Simulation summary

1. CsAgSb [Cmcm]: r2SCAN density ρ 4.82 g/cm3, E<sub>hull</sub> (compound itself excluded from the hull) 73 meV atom⁻¹, atomisation energy per atom 2.37 eV per atom